First-principles data

PET-OMat-S (machine-learned potential) gives MgCdZn2O4 in Amm2 (ε_[010] = +0.8%, uniaxial) a volume of 14.1 A^3/atom. HSE06@PBE predicts that In2GaAlO6 in P-6m2 (ε_[0001] = +2%, uniaxial) has a computed band gap of 3.13 eV. MACE-MPA-0 (machine-learned potential) predicts that Sr2ZrHfO6 in P4mm has a bulk modulus B of 142 GPa. PET-MAD-S 1.6 (machine-learned potential) gives La4Zr3O12 in R-3 (-1.6% biaxial strain in the (10-10) plane) a volume of 13.5 A^3/atom. MACE-MPA-0 (machine-learned potential) gives ZnGeN2 in P3m1 a total-energy difference E − E_P21/c of 98.10 meV atom⁻¹. DFT (PBE) predicts that ordered Sn0.1Si0.4Ge0.5 in I-4m2 has a computed band gap of 0.27 eV. DFT (PBE) predicts that cubic ScN (ε_[110] = +2.4%, uniaxial) has a mean density of states in a window of roughly ±0.2 eV centred on E_F of 0.020 states/eV per atom, an E(ε) − E(0) of 7.500 meV atom⁻¹ and a σ (uniaxial, tension positive) of 8.553 GPa. r2SCAN meta-GGA gives an ultrathin sheet of HfZrN2Br2 an E_vac − E_CBM of 4.34 eV. HSE06@PBE predicts that SnHf5N8 in F-43m has a computed band gap of 2.00 eV. GW (G0W0@PBE) predicts that MoSeTe in P-6m2 (+0.75% uniaxial strain along [1-100]) has a computed band gap of 0.93 eV. DFT (PBEsol) gives Ga3PSb2 in I-4m2 (with the lattice vectors of Ga3AsSb2) a Hill-averaged shear modulus G_H of 34.22 GPa, a Young's modulus E in the Hill approximation of 83.41 GPa, an elastic stiffness constant C11 of 99.70 GPa, an elastic stiffness constant C12 of 15.51 GPa, an elastic stiffness constant C13 of 33.06 GPa and an elastic stiffness constant C33 of 82.29 GPa. r2SCAN meta-GGA predicts that AuBiTeSe in R3m has a volume of 26.4 A^3/atom.